DFT results

Crystal  Symmetry  Case  Method  Remark  Electron effective mass m* [mₑ]
Li3AsO4  Pmn21  +1.2% uniaxial strain along [001]  DFT-PBEsol  -  0.60
elpasolite cesium sodium indium chloride  -  (001) in-plane biaxial strain of -0.8%  optB88-vdW  -  0.44
orthorhombic B2NP  Pmm2  -  PBE+D3(BJ)  -  0.56
monoclinic InLuO8Ta2  P2  -  rSCAN  -  1.92
monoclinic AgH4O4Y  P2/m  -  DFT (LDA)  -  0.41
trigonal AlBN3Sc  P3m1  -  DFT (LDA)  doubtful: the gap is so narrow that the bands may be inverted  0.40
Na3Li2F5  R-3m  +3% uniaxial strain along [0001]  DFT-PBE  -  0.67
monoclinic GeN8Si5  Pm  +3% biaxial (001) strain at constant perpendicular cell length  DFT-PBEsol  -  0.43
GaAl2As3  Imm2  -3.6% uniaxial strain along [100], other dimensions held  optB88-vdW  doubtful  0.32
tetragonal BGeLiO4  I-4  (001) in-plane biaxial strain of +2.4%  DFT-PBEsol  -  0.58
rhombohedral K2NbO6Ta  R3m  (0001) in-plane biaxial strain of +1.5%  PW91  -  0.73
orthorhombic Al3B5N8  Pmm2  -  rev-vdW-DF2  -  0.68
rhombohedral Cu2NbO6Ta  R3  under 6 GPa  DFT-PBE  -  0.57
orthorhombic AlAs2Ga2P  Imm2  -  DFT (LDA)  -  0.06
monoclinic Al2Ga4InN8Y  Pm  under uniaxial strain of +2.4% in the [100] direction  DFT-PBE  -  0.19
calcite-type zinc carbonate  -  (0001) in-plane biaxial strain of +1.6%  DFT-PBEsol  -  0.65